Computed values

crystal	case	method	remark	result
Si(110) with a single hydrogen atom chemisorbed on each first-layer silicon atom	etch step F2(g) → F (on a further Si and its neighbour Si) + F (on the site's own Si), with the surface's Si-Si parted (the first reaction of F2 near the Si-Si chain bond of (*Si)(*SiH)SiF2; once the site has reacted with 1 HF), computational cell spanning 1.25 nm² in the surface plane	RPBE//r²SCAN+rVV10	not checked against measurements	reactant adsorption energy (negative if bound) 0.06 eV; reaction energy ΔE$_{r}$ (product relative to isolated reactants) -5.13 eV
α-cristobalite SiO2(101) with 4.9 single silanols per nm²	reaction O-Ti(OtBu)3* + H2O → O-Ti(OH)(OtBu)2* + tBuOH (co-reactant's ligand exchange; following O-H* + Ti(OtBu)4 → O-Ti(OtBu)3* + tBuOH; the grafted Ti is bonded to one O of the surface), 1.63 nm² cell	HSE06-D3(BJ)//r²SCAN+rVV10	not checked against measurements	reactant adsorption energy (negative if bound) -0.75 eV; reaction energy after byproduct desorption, relative to the separated reactants 0.27 eV; energy of reaction ΔE$_{r}$ at the most favourable site studied (reactants and products both separated) 0.22 eV; energy change on going from infinitely separated reactants to surface-bound products, before any desorb -0.26 eV; desorption energy of the gas-phase product 0.53 eV
ZrO$_{2}$(001) (monoclinic phase, bare surface)	etch step CH3Cl(g) → CH3 (on 1 O) + Cl (on 2 Zr) (CH3Cl breaking its C-Cl bond), simulation cell with a 1.07 nm² cross-section parallel to the surface	RPBE//r²SCAN+rVV10	not checked against measurements; the surface is metastable, as it has a lower form	adsorption energy before reaction (negative if bound) -0.05 eV; ΔE from the separated reactants to the product -0.83 eV
(0001) face of β-Si$_{3}$N$_{4}$ bearing 6.0 NH$_{2}$ and 6.0 NH per 100 Å²	reaction N-H* + GeF4 → N-GeF3* + HF (first ligand exchange), calculated in a cell of 1.50 square nanometers	r²SCAN+rVV10	not checked against measurements	reactant adsorption energy (negative if bound) -1.58 eV; reaction energy after byproduct desorption, relative to the separated reactants -0.37 eV; energy change on going from infinitely separated reactants to surface-bound products, before any desorb -0.72 eV; desorption energy of the gas-phase product 0.35 eV
(2×1)-reconstructed Ge(100) surface with each dimer atom capped by a single H	etch step (*Ge)2(*GeH)Ge• + CH3F(g) → (*Ge)2(*GeH)GeF + CH3(g) (the dangling bond taking F from CH3F), computational cell spanning 1.28 nm² in the surface plane	HSE06-D3(BJ)//r²SCAN+rVV10 with a CCSD(T) cluster correction	not checked against measurements	reactant adsorption energy (negative if bound) -0.20 eV; reaction energy ΔE$_{r}$ (free reactants → free products) 0.02 eV; final-state energy relative to the separated reactants (products still adsorbed) -0.15 eV; desorption energy of the gas-phase product 0.18 eV
hydroxylated anatase TiO$_{2}$(001) surface with a terminal OH density of 4.7 nm⁻²	reaction O-H* + Ti(C5Me5)(OMe)3 → O-Ti(OMe)3* + C5Me5H (first ligand exchange), cell cross-section 1.28 nm² parallel to the surface	HSE06-D3(BJ)//r²SCAN+rVV10	not checked against measurements	adsorption energy before reaction (negative if bound) -1.50 eV; net reaction energy including product desorption, from separated reactants to separated products -0.81 eV; energy of reaction from isolated reactants to isolated products, at the best site identified -1.39 eV; reaction energy excluding product desorption (separated reactants to adsorbed products) -0.58 eV; desorption energy of the gaseous product -0.23 eV
hydroxylated α-Al$_{2}$O$_{3}$(0001) surface with 15.3 nm⁻² of bridging OH	reaction O-H* + Pt(acac)2 → O-Pt(acac)* + Hacac (first ligand exchange), calculated in a cell of 1.37 square nanometers	rev-vdW-DF2//r²SCAN+rVV10	not checked against measurements	reactant adsorption energy (negative if bound) -1.37 eV; reaction energy after byproduct desorption, relative to the separated reactants 0.37 eV; energy change on going from infinitely separated reactants to surface-bound products, before any desorb 0.19 eV; desorption energy of the gas-phase product 0.18 eV
GaN(0001), with three Cl for every four top Ga atoms	ligand transfer Cl* + Al(CH3)3 → CH3* + AlCl(CH3)2, which hands CH3 to a top Ga atom (originally bonded to 3 N and 2 Cl), 1.05 nm² cell	HSE06-D3(BJ)//r²SCAN+rVV10	not checked against measurements; the polar slab has an unscreened field	adsorption energy before reaction (negative if bound) -0.78 eV; E(adsorbed products) − E(separated reactants) -1.17 eV
Si$_{0.5}$Ge$_{0.5}$(100)-(2×1) with its dimer atoms each bearing one Cl	etch step Cl(g) → Cl (on its neighbour Si), with none of the surface's bonds parted (the first reaction of Cl• near the Si-Si back bond of (*GeCl)(*Si)2SiCl), near the site: one Si atom starts bonded to Si at 2.35, Ge at 2.38, Ge at 2.40, Ge at 2.40 Å, 1.22 nm² cell	rev-vdW-DF2//r²SCAN+rVV10	not checked against measurements; one random arrangement of the alloy; without the halogen atom's spin-orbit coupling	adsorption energy before reaction (negative if bound) -0.44 eV
clean (110) face of GaAs	reaction NH2N(CH3)2(g) → NH2* + N(CH3)2* (dissociative adsorption; NH2 goes to the As atom and N(CH3)2 to the Ga atom) at two bonded surface atoms (bare Ga and bare As), cell cross-section 1.35 nm² parallel to the surface	RPBE//r²SCAN+rVV10	not checked against measurements	adsorption energy before reaction (negative if bound) -0.52 eV; ΔE$_{rxn}$ from the separated reactants to the product -0.06 eV
clean GaP(110) slab	etch step *Ga + *PH2 + HCl(g) → *Ga-Cl + PH3(g) (HCl turning PH2 into PH3; once the site has reacted with 2 HCl), simulation cell with a 1.25 nm² cross-section parallel to the surface	r²SCAN+rVV10	not checked against measurements	adsorption energy before reaction (negative if bound) -0.45 eV; reaction energy ΔE = E(separated products) − E(separated reactants) 0.64 eV; energy of reaction at the most favorable site found, from isolated reactants to desorbed products -0.71 eV; E(adsorbed products) − E(separated reactants) -0.38 eV
H-passivated diamond(111), one H on each top C atom	etch step (*C)3CH + HF(g) → (*C)2CHF + *CH (HF breaking the C-C back bond), computational cell spanning 0.88 nm² in the surface plane	HSE06-D3(BJ)//r²SCAN+rVV10 with a ωB97M-V cluster correction	not checked against measurements	reactant adsorption energy (negative if bound) -0.10 eV; reaction energy ΔE$_{r}$ (product relative to isolated reactants) 5.06 eV
beta-ZrF$_{4}$ (100)	ligand transfer F* + Al(CH3)2(OCH3) → OCH3* + AlF(CH3)2, which hands OCH3 to a top Zr atom (originally bonded to 6 F), simulation cell with a 1.54 nm² cross-section parallel to the surface	HSE06-D3(BJ)//r²SCAN+rVV10	not checked against measurements	adsorption energy before reaction (negative if bound) -2.36 eV; reaction energy ΔE = E(separated products) − E(separated reactants) -0.68 eV; E(adsorbed products) − E(separated reactants) -2.44 eV; product desorption energy 1.76 eV
NiCl2(10-14)	ligand transfer Cl* + Hdmae → dmae* + HCl (dmae = 2-dimethylaminoethoxide), which hands dmae to a top Ni atom (originally bonded to 5 Cl), 1.44 nm² cell	r²SCAN+rVV10	not checked against measurements	adsorption energy before reaction (negative if bound) -1.59 eV; E(adsorbed products) − E(separated reactants) -0.72 eV; overall reaction energy for the lowest-energy surface structure found, separated reactants to separated products -0.74 eV
hydroxylated bixbyite In$_{2}$O$_{3}$(111) with 3.4×10¹⁴ cm⁻² bridging OH groups	reaction OH* + NH3 → NH2* + H2O (surface group's replacement), cell cross-section 1.78 nm² parallel to the surface	rev-vdW-DF2//r²SCAN+rVV10	not checked against measurements	adsorption energy before reaction (negative if bound) -0.99 eV; net reaction energy including product desorption, from separated reactants to separated products 0.26 eV; reaction energy excluding product desorption (separated reactants to adsorbed products) -0.48 eV; desorption energy of the gaseous product 0.74 eV
AlAs(110) (clean surface)	reaction Zn(C2H5)2(g) → ZnC2H5* + C2H5* (dissociative adsorption; ZnC2H5 goes to the As atom and C2H5 to the Al atom) at two bonded surface atoms (bare Al and bare As), calculated in a cell of 1.36 square nanometers	rev-vdW-DF2//r²SCAN+rVV10	not checked against measurements	reactant adsorption energy (negative if bound) -1.01 eV; ΔE$_{rxn}$ (separated reactants → product) -1.58 eV